compound	symmetry	case	functional	result
Ti5TaIr2	P-4m2	neutral Ti vacancy defect (Vac_{Ti}) (site 1 of 2), 32-atom cell	vdW-DF-cx	density of states within about 0.4 eV of the Fermi level 1.183 states/eV per atom
Cs3RbAu2P2	Pm	-	GGA-PBEsol	hole mass (harmonic mean over directions) 0.903 m_e